Simulation summary

strontium-doped Hf0.5Zr0.5O2, antipolar orthorhombic phase (Pbca), 3.12% of cation sites doped, 1.56% of oxygen sites vacant as compensation (-1% biaxial strain relative to the polar phase's (111) plane, lowest-energy orientation for this phase, one Zr16Hf15SrO63 SQS cell) was studied in HSE06 on r2SCAN+rVV10 geometries (remark: not checked against measurements), where its energy above the polar Pca2_1 film equals -15.2 meV per formula unit. A C atom (in C12H28HfO4; bonded to 3 H and C; one of 8 alike) of reacted Hf(OiPr)4 (split into C9H21HfO3 (on O) and C3H7O (on Si)) on CH3-functionalized a-SiO2 with 4.1 Si-CH3 sites per nm² (adsorbed at an areal density of 0.34/nm²) was studied in HSE06 ΔSCF on r2SCAN+rVV10 geometries (remark: not checked against measurements; one small patch, and a learned potential made the glass; other products may be lower), where its core-level C 1s binding-energy shift (relative to C bonded to 3 H and C in gaseous Hf(OiPr)4) equals -0.25 eV. thermal ALD of W on W(110) from WCl5, then CH3CH2I, then H2 (doses: 10 Pa for 2 s then 100 Pa for 10 s then 100 Pa for 10 s, with 5 s purges) was studied in a mean-field microkinetic model on optB88-vdW//rev-vdW-DF2 (worse than guessing on published processes) (remark: this model missed its lab check; depends on steps whose barriers are unknown; self-limited growth, with solid WC favoured), where its net W gain per ALD cycle at a substrate temperature of 400 °C equals 0.43 atoms/nm². The reaction YBr* + F* + HBr(g) → YBr2* + HF(g) at a top Y atom (originally bonded to 8 F) on YF3(010) surface (periodic surface cell, 1.66 nm² in area) was studied in RPBE//r2SCAN+rVV10 (remark: not checked against measurements), where its reaction energy of ligand uptake equals 0.36 eV. Sb_6 on hydroxylated monoclinic HfO2(-111), terminal OH density 2.3 nm⁻², bridging OH density 2.3 nm⁻² (most stable isomer not lying flat on the surface) was studied in r2SCAN+rVV10, where its minimum Sb–Sb distance within the cluster equals 2.83 angstrom, its shortest distance to a surface O atom equals 2.92 angstrom, its overall charge state of the cluster from Bader charge analysis equals 0.15 e, its cluster-projected net spin moment, Hirshfeld scheme equals 0.0 Bohr magnetons and its energy to detach the cluster from the support with its shape held frozen (positive if bound) equals 1.35 eV. Within DFT (r2SCAN), Si-site O impurity at the 30-degree Shockley partial dislocation in silicon in Fd-3m (Burgers vector 1/6⟨112⟩, line along ⟨110⟩, glide plane (111), core structure: glide set, with its core atoms paired along the line, one defect per 15.4 Å of line) (remark: this method missed its lab check) is found to have a segregation energy to the dislocation with EF at VBM + 0.14 eV, sign chosen so that positive means attraction of 1.74 eV and a segregation energy to the dislocation with EF at VBM + 0.73 eV, sign chosen so that positive means attraction of 1.56 eV. Within HSE06 on r2SCAN+rVV10 geometries, the non-polar Pbcn phase of HfO2 with 6.25% of the cations replaced by Mg and 12.5% by Nb (σ = 0, single SQS configuration, Hf26Nb4Mg2O64) (remark: not checked against measurements) is found to have a theoretical energy gap (counting any defect levels) of 4.78 eV. Within harmonic transition-state theory on RPBE//rev-vdW-DF2, the reaction Rh(C2H4)2(acac)* → Rh(CH3C(O)CHC(CH2)O)(C2H4)2* + H* on Rh(111) precovered with 6.4 CH3 per nm² (1.57 nm² cell, acac: acetylacetonate) (remark: the barrier may be too high, as the path starts above the reactants' lowest state; any barrier to entering the layer is left out; may be too fast, as any rise to the separated fragments isn't counted) is found to have a log₁₀ of the reaction probability per gas-surface collision at 300 °C, without blocking by the layer of -34.8.